Simulation summary

hexagonal La5Sn3O [P6_3/mcm] by DFT (r2SCAN) => bulk modulus 61 GPa
tetragonal Mn6GeSi [P4/mmm] by DFT (r2SCAN) (remark: metallic, and in good metals electrons carry most of the heat) => bulk over shear modulus 1.50, longitudinal sound speed 6.05 km/s, transverse sound speed 3.60 km/s, mean sound speed 3.98 km/s, Debye temperature 512 K, minimum lattice thermal conductivity 1.4 W/(m K)